According to rSCAN, Mg2Si2PSbAs2 [C2, no. 5] (-1.5% biaxial strain in the (001) plane) has a calculated band gap of 1.19 eV.
At the MACE-MPA-0 (machine-learned potential) level, AlIrMnTa [F-43m, no. 216] (+0.75% uniaxial strain along [111]) (remark: without LO-TO splitting) shows a highest optical phonon frequency at Γ of 295 cm-1.
At the PBEsol level, Al4Ga2AuLa [P4/mmm, no. 123] shows a calculated band gap of 0.00 eV.
At the r2SCAN level, Mo2N [R-3m] shows a lowest optical-branch frequency at the BZ center (negative for an imaginary mode) of 128.2 cm-1.
At the LDA level, Cs2POF5 [I4mm, no. 107] shows an E_form of -2.87 eV atom⁻¹.
At the Stillinger-Weber (force field) level, ZnHgSeS [Cc, no. 9] (+2.4% uniaxial strain along [010]) shows an energy difference ΔE with respect to the unstrained lattice of 3.293 meV per atom and a stress along the uniaxial loading direction (positive for tension) of 1.814 GPa.
According to GLLB-SC, ordered Mg0.75Zn0.25O [Cmmm, no. 65] (+3.6% biaxial strain in the (001) plane, other dimensions held) has a calculated band gap of 5.38 eV.
At the PBEsol level, Al2IrMo3Ta2 [P4mm, no. 99] shows a lowest optical-branch frequency at the BZ center (negative for an imaginary mode) of 59.56 cm-1.